Computed values

RPBE + dilute-defect thermodynamics predicts that a Si self-interstitial in palladium monosilicide (#62) (after kicking one palladium atom out of its site) (remark: not checked against measurements) has an effective formation energy at low temperature (stoichiometric crystal) of 2.22 eV.